Formula & System & Functional & Remark & Result \\
\hline
AlP (F-43m) with Si replacing 3.12% of the Al atoms (7.6×10²⁰ cm⁻³) & periodic charge-neutral doping, pristine r2SCAN lattice constants, SOC not included & HSE06 on r2SCAN geometries & this method missed its lab check & Fermi level above the valence band edge 2.586 eV; optical effective mass of the electrons 0.421 m_e; unscreened plasma energy 1.58 eV \\
InN (P63mc) with Se on 1.39% of the N sites (4.5×10²⁰ cm⁻³) & periodic array of neutral dopants, at the undoped r2SCAN lattice, no spin-orbit coupling & r²SCAN & the same calculation in HSE06 missed its lab check & Fermi level above the valence band edge 1.328 eV; rise of the absorption edge 1.364 eV; optical effective mass of the electrons 0.334 m_e; unscreened plasma energy 1.36 eV \\